{"compound": "Ca2WO2N2", "space_group": "Imma", "method": "HSE06", "calculated minimum direct energy gap [eV]": 3.46}
{"compound": "stannous tungstate (SnWO4)", "space_group": "P2/c", "expt.": "SnWO4 (β, P213): optical gap = 2.91 eV (powder, microcubes)", "method": "HSE06", "calculated minimum direct energy gap [eV]": 3.41, "density ρ [g/cc]": 6.28}